Ca₃PN (110) with a LiZnN (110) overlayer; r2SCAN+rVV10 with HSE06 band edges; valence-band edge of LiZnN above that of Ca₃PN: 0.874 eV; conduction-band edge of LiZnN above that of Ca₃PN: 1.15 eV
P42/mnm SnO2(101) on Pnma PbCl2(101); r2SCAN+rVV10; work per unit area to separate the interface into two free surfaces: 0.763 J m⁻²; shortest interatomic distance across the interface: 2.39 Å; interfacial dipole shift: 0.534 eV
PtSTe/WSe₂ heterobilayer; HSE06 with r2SCAN's spin-orbit shift; calculated band gap Eg of WSe₂: 1.72 eV; calculated band gap Eg of PtSTe: 1.23 eV
orthorhombic perovskite calcium hafnate; r2SCAN+rVV10; work of adhesion to Al(001) (r2SCAN+rVV10): 1.34 J m⁻²; ratio of work of adhesion to work of cohesion for the interface with Al(001) (DFT, r2SCAN+rVV10): 0.55
tetragonal BaTiO₃ (110) with a cubic CdS (110) overlayer, lattice match 2; r2SCAN+rVV10 with HSE06 band edges; valence-band edge of CdS above that of BaTiO₃: 1.28 eV; conduction-band edge of CdS above that of BaTiO₃: 0.103 eV
WSTe/HfS₂ heterobilayer; HSE06 with r2SCAN's spin-orbit shift (remark: unreliable, as it has next to no gap); calculated band gap Eg of HfS₂: 2.01 eV; calculated band gap Eg of WSTe: 1.65 eV
ZrNb2AlC2 (space group P63/mmc); r2SCAN; V/N: 14 Å3/atom
trigonal Zn₂Cr₇Se₃S₆ (space group P3̄1m, trigonal), (0001) facet; r2SCAN; surface energy: 0.8 J m⁻²